Simulation summary

monoclinic zirconia, Ga–Sr complex (GaZr–SrZr), charge -3, atom: Sr with 7 O at 2.30 to 2.54 Å, part of the defect
functional: r2SCAN
ground-state q_Bader(Sr): 1.59 e